| Crystal | Space group | Method | Result |
|---|---|---|---|
| ScAg5Zn6 | Immm | r2SCAN | electric field gradient Vzz at Sc -1.77 ×10²¹ V/m²; EFG asymmetry (Sc) 0.13; Sc quadrupolar coupling constant CQ (absolute value) 9.39 MHz; highest nuclear quadrupole resonance frequency of scandium 2.01 MHz |
| Li2Cu2HfTe4 | C2/m | r2SCAN+rVV10 | electric field gradient Vzz at Li 0.08 ×10²¹ V/m²; EFG asymmetry (Li) 0.19; Li quadrupolar coupling constant CQ (absolute value) 0.074 MHz; highest nuclear quadrupole resonance frequency of lithium 0.037 MHz; electric field gradient Vzz at Cu 0.74 ×10²¹ V/m²; EFG asymmetry (Cu) 0.92 |
| Ba2Pd7ZnP3 | I-4m2 | r2SCAN | electric field gradient Vzz at Ba 8.15 ×10²¹ V/m²; EFG asymmetry (Ba) 0.08; Ba quadrupolar coupling constant CQ (absolute value) 46.5 MHz; highest nuclear quadrupole resonance frequency of barium 23.3 MHz; electric field gradient Vzz at Zn 0.17 ×10²¹ V/m²; EFG asymmetry (Zn) 0.00 |
| Na2Se·5H2O | Cmcm | r2SCAN+rVV10 | electric field gradient Vzz at Se -3.38 ×10²¹ V/m²; EFG asymmetry (Se) 0.01 |
| Sr2Ir3AgGe4 | P-4m2 | r2SCAN | electric field gradient Vzz at Sr 2.46 ×10²¹ V/m²; EFG asymmetry (Sr) 0.84; Sr quadrupolar coupling constant CQ (absolute value) 18.2 MHz; highest nuclear quadrupole resonance frequency of strontium 2.85 MHz; electric field gradient Vzz at Ag 9.53 ×10²¹ V/m²; EFG asymmetry (Ag) 0.00 |
| Pd3Au2Bi | P-3m1 | r2SCAN | electric field gradient Vzz at Bi 2.46 ×10²¹ V/m²; EFG asymmetry (Bi) 0.00; Bi quadrupolar coupling constant CQ (absolute value) 25.1 MHz; highest nuclear quadrupole resonance frequency of bismuth 4.19 MHz |
| LiSrLaTeO6 | F-43m | r2SCAN | electric field gradient Vzz at Li 0.00 ×10²¹ V/m²; electric field gradient Vzz at Sr 0.00 ×10²¹ V/m²; electric field gradient Vzz at La 0.00 ×10²¹ V/m²; electric field gradient Vzz at Te 0.00 ×10²¹ V/m²; electric field gradient Vzz at O 7.88 ×10²¹ V/m²; EFG asymmetry (O) 0.46 |
| La5NiZn4 | P4/mmm | r2SCAN | electric field gradient Vzz at Ni -0.67 ×10²¹ V/m²; EFG asymmetry (Ni) 0.00; Ni quadrupolar coupling constant CQ (absolute value) 2.63 MHz; highest nuclear quadrupole resonance frequency of nickel 1.32 MHz |